Relaxed structures from a DFT study of Cu at the coincidence interface of Ir(111) with two sheets of graphene

They can include metastable forms and reference structures, such as a clean host or a free molecule. Learned potentials proposed many of the starting structures, and made any amorphous part.

A periodic cell (C64CuIr77), relaxed in r2SCAN+rVV10 with the first 45 atoms held:
142
Lattice="9.4881 2.3477 0 -6.7772 7.0431 0 0 0 21.2201" pbc="T T T"
C 3.05 2.923 15.639
C 5.421 3.511 15.639
C 4.066 3.901 15.63
C 3.727 5.27 15.639
C 1.017 0.967 15.684
C 3.389 1.554 15.655
C 5.76 2.142 15.655
C 0.678 2.336 15.676
C -0.678 2.728 15.681
C 8.132 2.728 15.684
C 1.695 3.314 15.655
C -1.017 4.097 15.677
C 7.792 4.097 15.676
C -2.373 4.488 15.678
C 6.437 4.489 15.655
C 1.356 4.683 15.658
C 0 5.075 15.678
C 2.372 5.661 15.655
C -2.712 5.858 15.677
C 6.098 5.858 15.658
C -4.067 6.249 15.681
C 4.743 6.248 15.655
C -0.339 6.445 15.677
C -1.695 6.837 15.678
C 2.033 7.031 15.676
C 0.677 7.423 15.681
C -4.405 7.619 15.676
C 4.404 7.618 15.676
C 3.049 8.009 15.684
C -2.033 8.207 15.658
C 0.338 8.793 15.676
C 2.71 9.379 15.696
Ir -1.356 2.334 19.129
Ir 1.353 2.339 19.13
Ir 4.063 2.337 19.133
Ir 6.775 2.333 19.13
Ir -2.71 4.682 19.129
Ir 0 4.686 19.129
Ir 2.712 4.686 19.133
Ir 5.422 4.681 19.133
Ir -4.069 7.033 19.129
Ir -1.358 7.031 19.129
Ir 1.357 7.033 19.129
Ir 4.069 7.032 19.13
Ir 2.71 9.379 19.128
Ir -0.001 1.554 0.081
Ir 2.708 1.556 0.077
Ir 5.42 1.554 0.076
Ir -1.361 3.899 0.087
Ir 1.353 3.903 0.076
Ir 4.065 3.903 0.084
Ir 6.776 3.901 0.077
Ir 0.003 6.248 0.087
Ir -5.424 6.251 0.081
Ir -2.712 6.255 0.087
Ir 2.711 6.252 0.077
Ir 5.422 6.251 0.076
Ir 1.355 8.599 0.08
Ir 1.355 0.773 2.281
Ir -2.714 3.118 2.284
Ir 0.002 3.12 2.279
Ir 2.712 3.122 2.282
Ir 5.418 3.121 2.282
Ir 8.131 3.119 2.282
Ir -4.068 5.465 2.279
Ir -1.356 5.468 2.275
Ir 1.358 5.467 2.284
Ir 4.066 5.465 2.281
Ir -2.713 7.818 2.284
Ir -0.003 7.818 2.279
Ir 2.711 7.815 2.281
Ir -1.353 2.335 4.506
Ir 1.365 2.344 4.513
Ir 4.064 2.33 4.502
Ir 6.764 2.341 4.513
Ir -2.71 4.685 4.505
Ir -0.002 4.684 4.505
Ir 2.706 4.688 4.502
Ir 5.427 4.685 4.502
Ir -4.069 7.029 4.506
Ir -1.356 7.029 4.505
Ir 1.353 7.034 4.506
Ir 4.067 7.018 4.513
Ir 2.71 9.379 4.507
Ir 5.405 1.55 6.708
Ir 0.001 1.555 6.707
Ir 2.706 1.562 6.71
Ir -1.351 3.899 6.699
Ir 1.361 3.915 6.708
Cu 4.066 3.901 6.651
Ir 6.772 3.892 6.71
Ir -5.421 6.247 6.707
Ir -2.715 6.244 6.699
Ir 2.72 6.249 6.71
Ir 5.431 6.236 6.708
Ir -0.003 6.254 6.698
Ir 1.353 8.595 6.708
Ir 2.726 3.136 8.841
Ir 5.398 3.125 8.842
Ir 4.072 5.445 8.842
Ir 1.356 0.761 8.872
Ir -2.72 3.108 8.863
Ir 0.003 3.126 8.871
Ir 8.139 3.127 8.871
Ir -4.065 5.461 8.871
Ir -1.356 5.467 8.871
Ir 1.367 5.466 8.863
Ir -2.719 7.827 8.863
Ir -0.01 7.815 8.871
Ir 2.699 7.817 8.873
C 2.424 0.617 12.341
C 4.797 1.203 12.315
C -1.642 1.789 12.345
C 7.17 1.79 12.34
C 2.085 1.986 12.335
C 0.73 2.376 12.342
C 4.458 2.572 12.311
C 3.102 2.963 12.312
C -1.98 3.159 12.326
C 6.831 3.159 12.336
C -3.336 3.55 12.316
C 5.475 3.55 12.313
C 0.391 3.746 12.323
C -0.964 4.137 12.322
C 2.764 4.333 12.31
C 1.408 4.724 12.315
C -3.675 4.921 12.319
C 5.136 4.92 12.311
C -5.031 5.312 12.337
C 3.78 5.312 12.31
C -1.302 5.507 12.31
C -2.659 5.899 12.319
C 1.07 6.094 12.322
C -0.285 6.485 12.319
C 3.442 6.682 12.331
C 2.087 7.073 12.339
C -2.997 7.268 12.321
C -0.624 7.855 12.32
C 0.053 0.029 12.367
C -0.286 1.398 12.359
C -5.369 6.682 12.355
C 1.748 8.442 12.356

A periodic cell (C64CuIr77), relaxed in r2SCAN+rVV10 with the first 45 atoms held:
142
Lattice="9.4881 2.3477 0 -6.7772 7.0431 0 0 0 21.2201" pbc="T T T"
C 3.05 2.923 15.639
C 5.421 3.511 15.639
C 4.066 3.901 15.63
C 3.727 5.27 15.639
C 1.017 0.967 15.684
C 3.389 1.554 15.655
C 5.76 2.142 15.655
C 0.678 2.336 15.676
C -0.678 2.728 15.681
C 8.132 2.728 15.684
C 1.695 3.314 15.655
C -1.017 4.097 15.677
C 7.792 4.097 15.676
C -2.373 4.488 15.678
C 6.437 4.489 15.655
C 1.356 4.683 15.658
C 0 5.075 15.678
C 2.372 5.661 15.655
C -2.712 5.858 15.677
C 6.098 5.858 15.658
C -4.067 6.249 15.681
C 4.743 6.248 15.655
C -0.339 6.445 15.677
C -1.695 6.837 15.678
C 2.033 7.031 15.676
C 0.677 7.423 15.681
C -4.405 7.619 15.676
C 4.404 7.618 15.676
C 3.049 8.009 15.684
C -2.033 8.207 15.658
C 0.338 8.793 15.676
C 2.71 9.379 15.696
Ir -1.356 2.334 19.129
Ir 1.353 2.339 19.13
Ir 4.063 2.337 19.133
Ir 6.775 2.333 19.13
Ir -2.71 4.682 19.129
Ir 0 4.686 19.129
Ir 2.712 4.686 19.133
Ir 5.422 4.681 19.133
Ir -4.069 7.033 19.129
Ir -1.358 7.031 19.129
Ir 1.357 7.033 19.129
Ir 4.069 7.032 19.13
Ir 2.71 9.379 19.128
Ir -0.001 1.554 0.076
Ir 2.709 1.555 0.08
Ir 5.42 1.554 0.08
Ir -1.356 3.902 0.083
Ir 1.353 3.902 0.077
Ir 4.066 3.902 0.081
Ir 6.777 3.903 0.077
Ir -5.419 6.248 0.089
Ir 2.706 6.249 0.088
Ir -2.711 6.25 0.076
Ir 0 6.251 0.075
Ir 5.421 6.251 0.076
Ir 1.355 8.603 0.089
Ir 1.353 0.775 2.28
Ir -2.709 3.122 2.282
Ir -0.004 3.121 2.282
Ir 2.71 3.119 2.281
Ir 5.421 3.121 2.28
Ir 8.131 3.123 2.285
Ir -4.064 5.467 2.284
Ir -1.355 5.465 2.281
Ir 1.353 5.465 2.284
Ir 4.069 5.468 2.279
Ir -2.711 7.815 2.281
Ir -0.002 7.813 2.279
Ir 2.71 7.816 2.277
Ir -1.357 2.331 4.503
Ir 1.343 2.341 4.514
Ir 4.066 2.336 4.506
Ir 6.775 2.333 4.506
Ir -2.715 4.688 4.503
Ir 0.005 4.685 4.503
Ir 2.714 4.683 4.505
Ir 5.432 4.692 4.512
Ir -4.068 7.034 4.506
Ir -1.354 7.018 4.514
Ir 1.356 7.032 4.505
Ir 4.065 7.032 4.505
Ir 2.711 9.377 4.506
Ir -0.015 1.55 6.708
Ir 2.711 1.552 6.708
Ir 5.422 1.553 6.708
Cu -1.355 3.902 6.651
Ir 1.353 3.892 6.71
Ir 4.067 3.902 6.707
Ir 6.771 3.91 6.709
Ir -2.701 6.249 6.711
Ir 0.01 6.236 6.71
Ir 2.715 6.245 6.698
Ir -5.423 6.252 6.697
Ir 5.426 6.262 6.709
Ir 1.351 8.592 6.698
Ir -2.694 3.138 8.84
Ir -0.021 3.124 8.838
Ir -1.348 5.446 8.843
Ir 1.349 0.766 8.869
Ir 2.718 3.123 8.875
Ir 5.423 3.115 8.876
Ir 8.127 3.136 8.86
Ir -4.054 5.463 8.863
Ir 1.345 5.455 8.865
Ir 4.064 5.473 8.874
Ir -2.719 7.815 8.877
Ir 0.002 7.815 8.872
Ir 2.707 7.815 8.867
C 2.436 0.628 12.339
C 4.81 1.214 12.31
C -1.629 1.8 12.342
C 7.183 1.8 12.339
C 2.098 1.996 12.333
C 0.742 2.387 12.345
C 4.471 2.583 12.304
C 3.115 2.975 12.306
C -1.968 3.169 12.323
C 6.844 3.169 12.331
C -3.323 3.561 12.315
C 5.488 3.561 12.304
C 0.404 3.757 12.326
C -0.951 4.148 12.322
C 2.776 4.345 12.307
C 1.421 4.735 12.316
C -3.662 4.932 12.321
C 5.149 4.931 12.306
C -5.018 5.323 12.339
C 3.793 5.323 12.305
C -1.29 5.518 12.312
C -2.646 5.91 12.32
C 1.083 6.106 12.322
C -0.273 6.496 12.321
C 3.455 6.693 12.331
C 2.1 7.084 12.34
C -2.985 7.279 12.318
C -0.611 7.865 12.318
C 0.066 0.04 12.368
C -0.273 1.409 12.36
C -5.356 6.693 12.356
C 1.761 8.453 12.357

A periodic cell (C64CuIr77), relaxed in r2SCAN+rVV10 with the first 45 atoms held:
142
Lattice="9.4881 2.3477 0 -6.7772 7.0431 0 0 0 21.2201" pbc="T T T"
C 3.05 2.923 15.639
C 5.421 3.511 15.639
C 4.066 3.901 15.63
C 3.727 5.27 15.639
C 1.017 0.967 15.684
C 3.389 1.554 15.655
C 5.76 2.142 15.655
C 0.678 2.336 15.676
C -0.678 2.728 15.681
C 8.132 2.728 15.684
C 1.695 3.314 15.655
C -1.017 4.097 15.677
C 7.792 4.097 15.676
C -2.373 4.488 15.678
C 6.437 4.489 15.655
C 1.356 4.683 15.658
C 0 5.075 15.678
C 2.372 5.661 15.655
C -2.712 5.858 15.677
C 6.098 5.858 15.658
C -4.067 6.249 15.681
C 4.743 6.248 15.655
C -0.339 6.445 15.677
C -1.695 6.837 15.678
C 2.033 7.031 15.676
C 0.677 7.423 15.681
C -4.405 7.619 15.676
C 4.404 7.618 15.676
C 3.049 8.009 15.684
C -2.033 8.207 15.658
C 0.338 8.793 15.676
C 2.71 9.379 15.696
Ir -1.356 2.334 19.129
Ir 1.353 2.339 19.13
Ir 4.063 2.337 19.133
Ir 6.775 2.333 19.13
Ir -2.71 4.682 19.129
Ir 0 4.686 19.129
Ir 2.712 4.686 19.133
Ir 5.422 4.681 19.133
Ir -4.069 7.033 19.129
Ir -1.358 7.031 19.129
Ir 1.357 7.033 19.129
Ir 4.069 7.032 19.13
Ir 2.71 9.379 19.128
Ir -0.001 1.554 0.077
Ir 2.704 1.552 0.088
Ir 5.42 1.555 0.076
Ir -1.357 3.902 0.079
Ir 1.354 3.908 0.088
Ir 4.07 3.9 0.089
Ir 6.778 3.902 0.077
Ir -5.424 6.25 0.077
Ir -2.712 6.25 0.079
Ir -0.001 6.252 0.076
Ir 2.71 6.251 0.076
Ir 5.421 6.251 0.08
Ir 1.355 8.598 0.084
Ir 1.353 0.77 2.285
Ir -2.711 3.12 2.28
Ir -0.002 3.117 2.279
Ir 2.71 3.12 2.276
Ir 5.425 3.119 2.284
Ir 8.133 3.117 2.283
Ir -4.068 5.467 2.281
Ir -1.356 5.468 2.28
Ir 1.353 5.471 2.284
Ir 4.064 5.47 2.278
Ir -2.708 7.816 2.279
Ir 0.001 7.817 2.282
Ir 2.707 7.816 2.283
Ir -1.355 2.323 4.513
Ir 1.356 2.337 4.505
Ir 4.064 2.336 4.504
Ir 6.772 2.34 4.503
Ir -2.712 4.684 4.506
Ir -0.003 4.681 4.506
Ir 2.71 4.682 4.504
Ir 5.42 4.686 4.504
Ir -4.064 7.031 4.505
Ir -1.346 7.039 4.513
Ir 1.353 7.025 4.503
Ir 4.053 7.036 4.513
Ir 2.716 9.381 4.503
Cu 1.354 8.596 6.647
Ir 0.01 1.542 6.708
Ir 2.716 1.551 6.698
Ir 5.426 1.568 6.709
Ir -1.355 3.9 6.708
Ir 1.352 3.897 6.698
Ir 4.064 3.906 6.697
Ir 6.786 3.903 6.71
Ir -5.426 6.239 6.71
Ir -2.71 6.25 6.708
Ir 2.695 6.243 6.708
Ir 5.42 6.246 6.707
Ir -0.006 6.256 6.71
Ir 8.14 3.098 8.836
Ir 0.013 7.835 8.839
Ir 2.682 7.821 8.836
Ir 1.346 0.757 8.86
Ir -2.719 3.123 8.876
Ir 0.007 3.116 8.871
Ir 2.711 3.118 8.87
Ir 5.435 3.121 8.863
Ir -4.063 5.47 8.873
Ir -1.356 5.46 8.877
Ir 1.347 5.482 8.863
Ir 4.057 5.464 8.873
Ir -2.712 7.819 8.872
C 2.393 0.602 12.339
C 4.766 1.188 12.316
C -1.672 1.774 12.343
C 7.139 1.774 12.339
C 2.054 1.971 12.335
C 0.699 2.361 12.342
C 4.427 2.557 12.312
C 3.071 2.949 12.312
C -2.011 3.143 12.323
C 6.8 3.144 12.335
C -3.367 3.535 12.315
C 5.444 3.535 12.312
C 0.36 3.731 12.324
C -0.995 4.122 12.322
C 2.733 4.319 12.311
C 1.378 4.71 12.317
C -3.705 4.906 12.319
C 5.106 4.905 12.31
C -5.061 5.298 12.335
C 3.75 5.297 12.308
C -1.333 5.492 12.311
C -2.689 5.884 12.318
C 1.04 6.08 12.322
C -0.316 6.471 12.321
C 3.411 6.667 12.329
C 2.056 7.058 12.336
C -3.028 7.253 12.321
C -0.655 7.839 12.323
C 0.022 0.014 12.361
C -0.317 1.383 12.357
C -5.4 6.667 12.351
C 1.718 8.427 12.35

A periodic cell (C64CuIr77), relaxed in r2SCAN+rVV10 with the first 45 atoms held:
142
Lattice="9.4881 2.3477 0 -6.7772 7.0431 0 0 0 21.2201" pbc="T T T"
C 3.05 2.923 15.639
C 5.421 3.511 15.639
C 4.066 3.901 15.63
C 3.727 5.27 15.639
C 1.017 0.967 15.684
C 3.389 1.554 15.655
C 5.76 2.142 15.655
C 0.678 2.336 15.676
C -0.678 2.728 15.681
C 8.132 2.728 15.684
C 1.695 3.314 15.655
C -1.017 4.097 15.677
C 7.792 4.097 15.676
C -2.373 4.488 15.678
C 6.437 4.489 15.655
C 1.356 4.683 15.658
C 0 5.075 15.678
C 2.372 5.661 15.655
C -2.712 5.858 15.677
C 6.098 5.858 15.658
C -4.067 6.249 15.681
C 4.743 6.248 15.655
C -0.339 6.445 15.677
C -1.695 6.837 15.678
C 2.033 7.031 15.676
C 0.677 7.423 15.681
C -4.405 7.619 15.676
C 4.404 7.618 15.676
C 3.049 8.009 15.684
C -2.033 8.207 15.658
C 0.338 8.793 15.676
C 2.71 9.379 15.696
Ir -1.356 2.334 19.129
Ir 1.353 2.339 19.13
Ir 4.063 2.337 19.133
Ir 6.775 2.333 19.13
Ir -2.71 4.682 19.129
Ir 0 4.686 19.129
Ir 2.712 4.686 19.133
Ir 5.422 4.681 19.133
Ir -4.069 7.033 19.129
Ir -1.358 7.031 19.129
Ir 1.357 7.033 19.129
Ir 4.069 7.032 19.13
Ir 2.71 9.379 19.128
Ir -0.002 1.555 0.076
Ir 2.708 1.555 0.084
Ir 5.42 1.553 0.077
Ir -1.352 3.899 0.087
Ir 1.355 3.903 0.077
Ir 4.066 3.903 0.077
Ir 6.772 3.899 0.088
Ir -2.713 6.25 0.075
Ir -5.424 6.252 0.077
Ir -0.001 6.252 0.079
Ir 2.709 6.252 0.08
Ir 5.421 6.256 0.088
Ir 1.355 8.598 0.081
Ir 1.357 0.774 2.283
Ir -2.712 3.12 2.276
Ir 0.002 3.12 2.284
Ir 2.711 3.117 2.282
Ir 5.419 3.117 2.284
Ir 8.135 3.12 2.28
Ir -4.069 5.47 2.284
Ir -1.358 5.47 2.278
Ir 1.355 5.468 2.28
Ir 4.064 5.465 2.279
Ir -2.715 7.816 2.282
Ir -0.002 7.815 2.281
Ir 2.71 7.816 2.281
Ir -1.358 2.337 4.505
Ir 1.35 2.34 4.503
Ir 4.071 2.337 4.502
Ir 6.779 2.335 4.505
Ir -2.712 4.682 4.505
Ir -0.002 4.686 4.506
Ir 2.711 4.671 4.513
Ir 5.422 4.685 4.504
Ir -6.768 7.039 4.514
Ir -4.069 7.026 4.503
Ir -1.369 7.036 4.514
Ir 1.354 7.031 4.507
Ir 4.063 7.029 4.506
Cu 2.711 1.554 6.65
Ir 5.417 1.545 6.711
Ir 0.004 1.568 6.708
Ir -1.358 3.906 6.698
Ir 1.365 3.902 6.71
Ir 4.076 3.889 6.708
Ir 6.78 3.899 6.697
Ir -2.728 6.244 6.709
Ir -0.002 6.247 6.709
Ir 2.711 6.247 6.707
Ir 5.417 6.244 6.698
Ir -5.428 6.255 6.71
Ir 1.354 8.598 6.708
Ir 1.372 0.788 8.837
Ir 2.718 3.096 8.841
Ir -2.735 7.816 8.841
Ir -2.711 3.121 8.87
Ir 0.016 3.117 8.862
Ir 5.412 3.109 8.864
Ir 8.133 3.129 8.869
Ir -4.076 5.478 8.863
Ir -1.363 5.464 8.874
Ir 1.346 5.47 8.877
Ir 4.067 5.464 8.873
Ir 0.003 7.823 8.874
Ir 2.707 7.807 8.872
C 2.412 0.618 12.339
C 4.785 1.204 12.318
C -1.653 1.79 12.343
C 7.158 1.791 12.342
C 2.073 1.987 12.331
C 0.718 2.377 12.339
C 4.447 2.573 12.313
C 3.09 2.965 12.311
C -1.992 3.16 12.324
C 6.819 3.16 12.337
C -3.347 3.552 12.317
C 5.464 3.551 12.314
C 0.38 3.747 12.321
C -0.976 4.138 12.32
C 2.752 4.335 12.31
C 1.397 4.725 12.313
C -3.686 4.922 12.322
C 5.125 4.921 12.312
C -5.042 5.314 12.34
C 3.769 5.313 12.309
C -1.314 5.508 12.309
C -2.67 5.9 12.32
C 1.059 6.096 12.32
C -0.297 6.486 12.318
C 3.431 6.683 12.332
C 2.076 7.074 12.339
C -3.009 7.269 12.322
C -0.636 7.856 12.322
C 0.042 0.03 12.365
C -0.298 1.399 12.356
C -5.381 6.683 12.355
C 1.737 8.443 12.356

A periodic cell (C64CuIr77), relaxed in r2SCAN+rVV10 with the first 45 atoms held:
142
Lattice="9.4881 2.3477 0 -6.7772 7.0431 0 0 0 21.2201" pbc="T T T"
C 3.05 2.923 15.639
C 5.421 3.511 15.639
C 4.066 3.901 15.63
C 3.727 5.27 15.639
C 1.017 0.967 15.684
C 3.389 1.554 15.655
C 5.76 2.142 15.655
C 0.678 2.336 15.676
C -0.678 2.728 15.681
C 8.132 2.728 15.684
C 1.695 3.314 15.655
C -1.017 4.097 15.677
C 7.792 4.097 15.676
C -2.373 4.488 15.678
C 6.437 4.489 15.655
C 1.356 4.683 15.658
C 0 5.075 15.678
C 2.372 5.661 15.655
C -2.712 5.858 15.677
C 6.098 5.858 15.658
C -4.067 6.249 15.681
C 4.743 6.248 15.655
C -0.339 6.445 15.677
C -1.695 6.837 15.678
C 2.033 7.031 15.676
C 0.677 7.423 15.681
C -4.405 7.619 15.676
C 4.404 7.618 15.676
C 3.049 8.009 15.684
C -2.033 8.207 15.658
C 0.338 8.793 15.676
C 2.71 9.379 15.696
Ir -1.356 2.334 19.129
Ir 1.353 2.339 19.13
Ir 4.063 2.337 19.133
Ir 6.775 2.333 19.13
Ir -2.71 4.682 19.129
Ir 0 4.686 19.129
Ir 2.712 4.686 19.133
Ir 5.422 4.681 19.133
Ir -4.069 7.033 19.129
Ir -1.358 7.031 19.129
Ir 1.357 7.033 19.129
Ir 4.069 7.032 19.13
Ir 2.71 9.379 19.128
Ir -0.002 1.554 0.077
Ir 2.709 1.553 0.076
Ir 5.421 1.554 0.08
Ir -1.356 3.902 0.075
Ir 1.354 3.902 0.083
Ir 4.064 3.901 0.078
Ir 6.778 3.901 0.08
Ir -2.708 6.246 0.087
Ir 5.417 6.247 0.088
Ir -5.423 6.255 0.088
Ir 0 6.25 0.076
Ir 2.711 6.251 0.077
Ir 1.354 8.597 0.081
Ir 1.354 0.773 2.285
Ir -2.708 3.119 2.279
Ir 0.002 3.121 2.282
Ir 2.708 3.119 2.282
Ir 5.421 3.118 2.281
Ir 8.133 3.119 2.281
Ir -4.066 5.466 2.276
Ir -1.352 5.466 2.284
Ir 1.356 5.463 2.282
Ir 4.064 5.464 2.284
Ir -2.713 7.816 2.279
Ir 0.001 7.814 2.281
Ir 2.709 7.811 2.28
Ir -1.345 2.342 4.513
Ir 1.354 2.329 4.503
Ir 4.054 2.339 4.513
Ir 6.777 2.334 4.506
Ir -2.712 4.682 4.505
Ir -0.004 4.686 4.503
Ir 2.717 4.683 4.502
Ir 5.425 4.681 4.505
Ir -4.066 7.027 4.505
Ir -1.356 7.032 4.506
Ir 1.357 7.016 4.514
Ir 4.068 7.03 4.505
Ir 2.709 9.374 4.506
Ir 2.697 1.547 6.708
Ir 5.421 1.55 6.708
Ir -0.004 1.56 6.709
Ir -1.35 3.913 6.709
Cu 1.357 3.899 6.65
Ir 4.063 3.889 6.71
Ir 6.778 3.9 6.707
Ir -5.425 6.241 6.698
Ir 0.01 6.247 6.711
Ir 2.721 6.233 6.708
Ir 5.427 6.243 6.698
Ir -2.712 6.251 6.699
Ir 1.356 8.593 6.708
Ir 0.019 3.134 8.839
Ir 2.69 3.119 8.84
Ir 1.363 5.442 8.841
Ir 1.35 0.78 8.859
Ir -2.709 3.125 8.872
Ir 5.428 3.125 8.875
Ir 8.135 3.112 8.871
Ir -4.068 5.462 8.869
Ir -1.34 5.463 8.865
Ir 4.056 5.452 8.864
Ir -2.718 7.808 8.873
Ir -0.009 7.817 8.876
Ir 2.712 7.809 8.869
C 2.425 0.634 12.341
C 4.798 1.221 12.315
C -1.64 1.806 12.339
C 7.171 1.807 12.342
C 2.086 2.003 12.335
C 0.731 2.394 12.342
C 4.459 2.59 12.31
C 3.103 2.981 12.312
C -1.979 3.176 12.32
C 6.832 3.176 12.333
C -3.335 3.568 12.312
C 5.476 3.568 12.309
C 0.392 3.763 12.322
C -0.963 4.154 12.32
C 2.765 4.351 12.31
C 1.409 4.742 12.315
C -3.673 4.939 12.319
C 5.138 4.938 12.308
C -5.029 5.33 12.338
C 3.782 5.329 12.307
C -1.301 5.524 12.311
C -2.657 5.916 12.319
C 1.071 6.112 12.324
C -0.284 6.503 12.322
C 3.443 6.7 12.33
C 2.088 7.09 12.34
C -2.996 7.286 12.321
C -0.623 7.872 12.322
C 0.054 0.047 12.366
C -0.285 1.416 12.356
C -5.368 6.699 12.356
C 1.75 8.46 12.356

A slab (C64CuIr77), relaxed in r2SCAN+rVV10 with the first 45 atoms held:
142
Lattice="9.4881 2.3477 0 -6.7772 7.0431 0 0 0 30.78" pbc="T T F"
C 3.389 1.554 9.831
C 5.76 2.142 9.831
C 3.05 2.923 9.815
C 1.695 3.314 9.831
C 5.421 3.511 9.815
C 4.066 3.901 9.806
C 6.437 4.489 9.831
C 1.356 4.683 9.834
C 3.727 5.27 9.815
C 2.372 5.661 9.831
C 6.098 5.858 9.834
C 4.743 6.248 9.831
C -2.033 8.207 9.834
C 1.017 0.967 9.86
C 0.678 2.336 9.852
C -0.678 2.728 9.856
C 8.132 2.728 9.86
C -1.017 4.097 9.853
C 7.792 4.097 9.852
C -2.373 4.488 9.854
C 0 5.075 9.854
C -2.712 5.858 9.853
C -4.067 6.249 9.856
C -0.339 6.445 9.853
C -1.695 6.837 9.854
C 2.033 7.031 9.852
C 0.677 7.423 9.856
C -4.405 7.619 9.852
C 4.404 7.618 9.852
C 3.049 8.009 9.86
C 0.338 8.793 9.852
C 2.71 9.379 9.871
Ir -1.356 2.334 13.305
Ir 1.353 2.339 13.306
Ir 4.063 2.337 13.309
Ir 6.775 2.333 13.306
Ir -2.71 4.682 13.305
Ir 0 4.686 13.305
Ir 2.712 4.686 13.309
Ir 5.422 4.681 13.309
Ir -4.069 7.033 13.305
Ir -1.358 7.031 13.305
Ir 1.357 7.033 13.305
Ir 4.069 7.032 13.306
Ir 2.71 9.379 13.304
C -0.286 1.28 6.485
C 2.086 1.867 6.481
C 0.731 2.259 6.484
C 4.458 2.454 6.478
C 3.103 2.845 6.478
C -1.98 3.041 6.483
C 6.83 3.041 6.482
C 5.475 3.432 6.478
C 0.392 3.628 6.483
C -0.964 4.019 6.484
C 7.847 4.019 6.484
C 2.764 4.215 6.477
C 1.409 4.606 6.481
C -3.674 4.802 6.482
C 5.136 4.802 6.477
C 3.781 5.193 6.477
C -1.302 5.389 6.484
C -2.658 5.78 6.484
C 6.153 5.78 6.481
C 1.07 5.976 6.482
C -0.286 6.367 6.484
C -5.369 6.563 6.485
C 3.442 6.563 6.481
C 2.086 6.954 6.483
C -2.997 7.15 6.483
C -4.352 7.541 6.483
C 4.458 7.541 6.483
C -0.625 7.737 6.483
C -1.98 8.128 6.481
C 1.747 8.324 6.485
C 0.392 8.715 6.484
C 2.764 9.302 6.486
Ir 0.001 1.554 15.477
Ir 2.711 1.556 15.481
Ir 5.42 1.554 15.48
Ir -1.355 3.902 15.475
Ir 1.357 3.903 15.474
Ir 4.067 3.9 15.482
Ir 6.778 3.9 15.475
Ir 5.422 6.249 15.476
Ir -5.422 6.25 15.474
Ir -2.713 6.251 15.474
Ir 0 6.251 15.475
Ir 2.712 6.251 15.475
Ir 1.356 8.598 15.474
Ir 1.354 0.774 17.675
Ir -2.712 3.121 17.675
Ir 0 3.12 17.675
Ir 2.711 3.129 17.686
Ir 5.428 3.116 17.686
Ir 8.134 3.12 17.676
Ir -4.067 5.468 17.675
Ir -1.355 5.469 17.674
Ir 1.355 5.47 17.675
Ir 4.067 5.469 17.675
Ir -2.718 7.812 17.685
Ir -0.001 7.815 17.675
Ir 2.711 7.816 17.68
Ir -1.354 2.336 19.902
Ir 1.355 2.334 19.904
Ir 4.068 2.337 19.912
Ir 6.777 2.339 19.901
Ir -2.711 4.684 19.902
Ir 0.001 4.685 19.902
Ir 2.711 4.683 19.901
Ir 5.422 4.687 19.903
Ir -4.063 7.033 19.901
Ir -1.352 7.032 19.903
Ir 1.356 7.033 19.903
Ir 4.066 7.032 19.903
Ir 2.713 9.379 19.903
Ir 0 1.538 22.112
Ir 2.71 1.553 22.104
Ir 5.425 1.556 22.104
Ir -1.355 3.903 22.102
Ir 1.358 3.901 22.096
Ir 4.066 3.905 22.104
Ir 6.776 3.901 22.097
Ir -5.433 6.24 22.112
Ir -2.71 6.252 22.098
Ir 0.016 6.26 22.111
Ir 2.708 6.266 22.112
Ir 5.407 6.258 22.111
Ir 1.371 8.593 22.112
Ir 1.363 0.788 24.266
Ir -2.713 3.106 24.274
Ir 0.016 3.126 24.274
Ir 2.697 3.119 24.271
Ir 5.429 3.135 24.271
Ir 8.132 3.138 24.26
Ir -4.048 5.463 24.261
Ir -1.366 5.478 24.274
Ir 1.343 5.457 24.26
Ir 4.075 5.457 24.266
Ir -2.701 7.804 24.271
Ir -0.015 7.816 24.266
Cu 2.712 7.817 24.363
